Compound	Case	Method	Remark	Result
a free-standing (211) film of 5 cation layers cut from antipolar orthorhombic (Pbca) HfO2	indexed on a 10.0 × 5.2 × 5.0 Å cell, at +3% biaxial strain, bare	r2SCAN+rVV10	not checked against measurements	mean bond length in cation layer 1 (counted from the face with the higher vacuum level) 2.106 Å; mean bond length in cation layer 2 (counted from the face with the higher vacuum level) 2.153 Å; mean bond length in cation layer 3 (counted from the face with the higher vacuum level) 2.146 Å; mean bond length in cation layer 4 (counted from the face with the higher vacuum level) 2.132 Å; mean bond length in cation layer 5 (counted from the face with the higher vacuum level) 2.088 Å
MoO(acac)2(OH) adsorbed on Mo(321)	acac: acetylacetonate	optB88-vdW//rev-vdW-DF2	the same calculation in rev-vdW-DF2 missed its lab check	formation energy (against Mo(s), CH4(g), H2O(g) and H2(g)) 2.24 eV
isolated slab with 6 metal-atom layers built from bulk ferroelectric Pca21 ZrO2 in the (100) orientation	clean slab at +1.5% equibiaxial strain, polar axis along [001]	r2SCAN+rVV10	not checked against measurements; it may have no barrier to the lower form; only metastable	effective coordination number in cation layer 1 (counted from the surface, mean of both faces) 4.8; effective coordination number in cation layer 2 (counted from the surface, mean of both faces) 5.9; effective coordination number in cation layer 3 (counted from the surface, mean of both faces) 6.3
conversion of adsorbed CH2CCH2 and adsorbed oxygen into adsorbed CH2CCH and adsorbed OH on Ru(0001)	-	rev-vdW-DF2	this method missed its lab check	activation barrier from the separately adsorbed reactants 1.43 eV
W (110), bare	reaction [C5H7O2]* + HfCp(OMe)3 → OMe* + [C5H7O2]Hf(C5H5)(OMe)2* (HfCp(OMe)3 = (cyclopentadienyl)trimethoxohafnium) at a full inhibitor layer of acetylacetone (enol) (bound by Hacac → C5H7O2* + ½ H2; 2.7 per nm²), 1.48 nm² surface unit cell, gas-phase pressure of 10 Pa	transition-state theory on optB88-vdW//r2SCAN+rVV10	not checked against measurements; with estimated vibrations	log10 of the rate constant of the reaction from the adsorbed state in s⁻¹ (250 °C) -14.3
gas-phase DI channel e⁻ + SiBr2I2 → 2e⁻ + SiBrI2⁺ + Br	-	ωB97M-V//ωB97X-D3(BJ)	not checked against measurements	thermochemical threshold energy at 0 K 10.94 eV
conversion of adsorbed CCHCH2CCCH2CHC and adsorbed oxygen into adsorbed CCHCH2CCCHCHC and adsorbed OH on Rh(211)	-	harmonic transition-state theory on optB88-vdW//rev-vdW-DF2	the same calculation in rev-vdW-DF2 missed its lab check on barriers	log10 of the forward rate constant in s⁻¹ (200 °C, per site at unit coverages) 4.0; log10 of the forward rate constant in s⁻¹ (300 °C, per site at unit coverages) 5.6; log10 of the forward rate constant in s⁻¹ (400 °C, per site at unit coverages) 6.7; log10 of the backward rate constant in s⁻¹ (300 °C, per site at unit coverages) 0.1
non-crystalline InGaZnO4 formed by cooling at 270 kelvin per picosecond	Ga atom (neighbours O at 1.80, 1.83 and 1.90 Å; H at 1.58 Å; nearest metal In at 2.95 Å; 1.58 Å from the defect) at an O vacancy holding one H (charge +1; as H on metal; the missing O was bonded to 2 In and 1 Ga; nearest metals Ga at 1.9 Å, In at 2.1 Å, In at 2.5 Å, Ga at 3.5 Å and In at 3.5 Å)	LAK ΔSCF on r2SCAN geometries	not checked against measurements; a learned potential made the glass; without the cell's charged background, about 0.2 eV higher per unit of positive charge	core-level Ga 2p binding-energy shift (relative to its element's mean in the defect-free film) 0.12 eV
gaseous SeCl(NCO)	name: chloro(isocyanato)selenium	ωB97M-V//ωB97X-D3(BJ)	-	Se 4p share of the extra electron's orbital in the relaxed anion 79 %; Cl 3p share of the extra electron's orbital in the relaxed anion 9 %; N 2p share of the extra electron's orbital in the relaxed anion 4 %; root-mean-square radius of the extra electron's orbital in the relaxed anion 1.8 Å
a (100) superlattice of rutile TiO2 and ZrO2	2 and 1 cation planes in turn, stress-free, space group Pnn2, the ideal rutile cell's axes	DFT-LDA	not checked against measurements; the rutile cell can't hold a distortion that may lower it	lattice constant a 4.636 Å; lattice constant b 4.631 Å; lattice constant c 3.053 Å; volume per formula unit 32.78 Å³
a-InGaZnO (In:Ga:Zn = 1:1:4)	In atom (bonded to 5 O; 3.76 Å from the defect) at an O vacancy holding one H (charge -1; as H on metal; the missing O was bonded to 1 Ga and 2 Zn; nearest metals Zn at 1.6 Å, Zn at 1.7 Å, Zn at 2.1 Å, Zn at 2.2 Å and Zn at 3.3 Å)	LAK on r2SCAN geometries	such values missed their lab check, which had only other elements; a learned potential made the glass; it may ionize in a larger cell; metals trap two of the electrons, and in HSE06 such forms are almost never as stable as charge +1; includes a lasting rearrangement of the glass; the sign means little, as η is near 1	quadrupole coupling C_Q of ¹¹⁵In -115 MHz
Cl-terminated Si(100)-(2×1), one Cl per dimer atom	etch step (*Si)SiCl3 + *Si-Cl → *Si-*Si + SiCl4(g) (SiCl4 leaving, with a neighbour's Cl; once the site has reacted with 2 Cl2), 1.18 nm^2 surface supercell	r2SCAN+rVV10	this method missed its lab check on desorption; a better way to the gas may need less; includes the strain of a crowded layer	desorption energy of the gaseous product 0.12 eV
Ca+Zr co-substituted rocksalt GaN (cation-site fractions: 4.17% Ca, 4.17% Zr)	zero pressure, one Ga44Ca2Zr2N48 SQS	r2SCAN+rVV10	not checked against measurements	lattice constant a 4.262 Å
gas-phase DI channel e⁻ + IrH(CO)2 → 2e⁻ + Ir(CO)2⁺ + H	-	CCSD(T)//ωB97X-D3(BJ)	not checked against measurements; a ground state's spin is unsure	thermochemical threshold energy at 0 K 11.28 eV
scission of the Si-N bond of Si(NH2)(OH)2-N(SiH3)2 (a Si3N4 model cluster) by HF2⁻ in aqueous solution	associative attack at 1 molar etchant, with 3 more water molecules included explicitly	r2SCAN-D4/SMD//B3LYP-D4	this method missed its lab check	Gibbs energy of the reactant complex relative to the separated reactants (25 °C) -6.3 kJ/mol; Gibbs energy of the first transition state relative to the separated reactants (Si-F forms, 25 °C) 29.8 kJ/mol; Gibbs energy of the first intermediate relative to the separated reactants (adduct, 25 °C) -18.7 kJ/mol; Gibbs energy of the second transition state relative to the separated reactants (Si-F forms, 25 °C) 9.0 kJ/mol; Gibbs energy of the second intermediate relative to the separated reactants (adduct, 25 °C) -28.2 kJ/mol; Gibbs energy of the third intermediate relative to the separated reactants (adduct, 25 °C) 24.2 kJ/mol
otherwise clean AlN(11-20)	reaction OH* → O* + H* (decomposition of an adsorbed fragment; the group's H moves to a surface N atom that is three or more bonds from its site, and its O atom bonds to a surface Al atom that is two bonds from its site) at two bonded surface atoms (Al-OH and N-H), slab area 1.07 nm² per cell	r2SCAN+rVV10	-	change in the cell's outward dipole (at the transition state, from the surface before the step) 0.03 e Å; change in the cell's outward dipole (with the products adsorbed, from the surface before the step) 0.01 e Å